Calculated properties

crystal  symmetry  functional  DD-r2SCANH minimum direct gap minus fundamental gap [eV]
Cs4ZrTiAs4  I222  DD-r²SCANH with spin-orbit coupling  0.00